Compound & Symmetry & Case & Theory & Remark & Result \\
\hline
ScAl7N8 & Cm & (021) surface, ending in ScAl3N4 over N, from the bulk band edges & r²SCAN & - & electron affinity 0.63 eV \\
NaLi$_{3}$SiO$_{4}$ & I4$_{1}$/a & V$_{\mathrm{Na}}$ defect, in the growth that favours it most & r²SCAN with HSE06 band edges & further charges may be stable & formation energy with Fermi level at valence band top (charge 0) 1.37 eV; formation energy with Fermi level at valence band top (charge -1) 3.10 eV \\
hexagonal zirconium(II) oxide & - & - & r²SCAN & - & calculated band gap 0.00 eV \\
zinc-blende GaP & F-43m & Cd on Ga's site next to a vacancy of Ga & HSE06 & Cd_Ga–v_Ga can rearrange into a lower defect & transition level above valence band (-2/-3) 1.36 eV; transition level below conduction band (-2/-3) 0.87 eV; transition level above valence band (-3/-4) 1.69 eV; transition level below conduction band (-3/-4) 0.55 eV \\
Sc$_{6}$Ru$_{7}$Ga$_{16}$ & Fm$\bar{3}$m & neutral V$_{\mathrm{Ru}}$ defect, site 4a at 0 0 0, Ru-rich & r²SCAN & - & formation energy 0.57 eV \\
dicalcium stannate(110) surface & Pbam & Ca-terminated, with O beneath & r²SCAN & - & surface energy 1.46 J/m2 \\
Zn$_{2}$(TeO$_{3}$)Br$_{2}$ & Pccn & interstitial zinc (Zn$_{\mathrm{i}}$) diffusion, ion charge: 2, path: the easiest & r²SCAN+rVV10 on a learned potential's paths & - & migration barrier 0.72 eV \\
Sc$_{3}$GaO$_{6}$ & R$\bar{3}$ & Cl$_{\mathrm{O}}$ defect, site 18f at 0.03 0.21 0.4 & r²SCAN with HSE06 band edges & - & transition level above valence band (+1/-1) 5.21 eV; transition level below conduction band (+1/-1) 1.05 eV \\
HgS$_{1-x}$Te$_{x}$ (x = 0.381) & P3$_{2}$21 & statistically disordered mixed crystal & HSE06 & - & calculated band gap 1.56 eV \\
NdBi$_{2}$O$_{4}$I & P4/mmm & Te$_{\mathrm{I}}$ defect & HSE06 & 4f levels left out & transition level above valence band (0/-1) 1.17 eV; transition level below conduction band (0/-1) 0.87 eV \\
ordered zinc blende Si$_{0.5}$Ge$_{0.5}$ & - & interstitial hydrogen (H$_{\mathrm{i}}$) diffusion, 1- charge state & HSE06 & - & migration barrier (in all three dimensions) 0.89 eV \\
beta-Ga2O3 & C2/m & F on O's site next to Li on Ga's site & r²SCAN & - & binding energy (positive if they attract) (F_O(+1) + Li_Ga(+1) → F_O–Li_Ga(+2)) 0.35 eV; binding energy (positive if they attract) (F_O(+1) + Li_Ga(0) → F_O–Li_Ga(+1)) 1.10 eV; binding energy (positive if they attract) (F_O(+1) + Li_Ga(-1) → F_O–Li_Ga(0)) 1.39 eV; binding energy (positive if they attract) (F_O(+1) + Li_Ga(-2) → F_O–Li_Ga(-1)) 1.63 eV \\
SrLa$_{3}$Te$_{4}$(110) surface & Cmmm & terminated by half a layer of SrLa, with 2 Te beneath & r²SCAN+rVV10 & - & work function 2.56 eV \\
Hg$_{2}$GeSiAs$_{4}$ & I$\bar{4}$ & Al$_{\mathrm{Si}}$ defect & HSE06 & - & transition level above valence band (0/-1) 0.04 eV; transition level below conduction band (0/-1) 0.05 eV \\
CuTh$_{2}$(PO$_{4}$)$_{3}$(100) surface & C2/c & terminated by half a layer of O, with P beneath & r²SCAN & - & filled surface states above valence top 0.47 eV; empty surface states below conduction bottom 0.80 eV; tensile surface stress averaged over directions 3.3 N/m \\
Ca$_{2}$Ti$_{7}$O$_{16}$(0001) surface & R$\bar{3}$ & terminated by 3 O, with 3 Ti beneath, from the bulk band edges & r²SCAN & - & electron affinity 4.58 eV \\